Task: estimate the HSE12 result for the (110) facet of ordered Mg0.5Hg0.5Se [I-42d, #122] (6.4 Å thin film).
Answer: VBM depth below vacuum 6.42 eV

Q: What does DFT-PBEsol give for Cr substituting for V (site 3 of 3) in V5S8 [C2/m] (1 in 10)?
A: The density of electronic states g(E) within roughly 0.4 eV on either side of the Fermi level is 0.648 states/eV per atom, the spin polarization near EF is 16.05 %, the net spin magnetization integrated over the cell is 4.239 Bohr magnetons and the largest local magnetic moment (spin contribution) is 1.674 Bohr magnetons.

Task: estimate the PET-OMAD-S+D3(BJ) (machine-learned potential) result for Hg5CdSe6 [P31m, #157].
Answer: Hill shear modulus 10.75 GPa, modulus of elasticity (Hill average) 30.30 GPa, mixing enthalpy with respect to P63mc CdSe and P63mc HgSe 2.479 meV atom⁻¹, VRH Poisson's ratio 0.409, longitudinal wave velocity of the polycrystalline aggregate 2.968 km s⁻¹ and vt (polycrystal) 1.165 km s⁻¹

Task: estimate the HSE12 result for the S_O defect in GaLa3O [R-3m, #166] (1/7 substitution).
Answer: density of electronic states g(E) within roughly 0.4 eV on either side of the Fermi level 0.470 states/eV per atom

Q: What does MACE-MPA-0 (machine-learned potential) give for Ca2NiO4 [Fd-3m]?
A: The Hill shear modulus is 33.57 GPa, the modulus of elasticity (Hill average) is 90.83 GPa, the single-crystal elastic constant C11 is 159.4 GPa, the single-crystal elastic constant C12 is 74.71 GPa, the single-crystal elastic constant C44 is 28.73 GPa and the VRH Poisson's ratio is 0.353.

Task: estimate the DFT-PBEsol result for the Nb_Ti defect in Al2Ta5TiC4 [P3m1, #156] (1/4 substitution).
Answer: density of electronic states g(E) within roughly 0.4 eV on either side of the Fermi level 0.274 states/eV per atom

Q: What does DFT (LDA) give for the C_As defect (site 1 of 2) in CaAsSe3 [P1, #1] (1/6 substitution) (remark: doubtful: it includes the strain energy of another functional's geometry)?
A: The ΔE_sub is 3.39 eV.

Task: estimate the WC result for the (100) facet of ordered Mg0.5Hg0.5Te [Pmn2_1, #31] (9.2 Å thin film).
Answer: VBM depth below vacuum 5.33 eV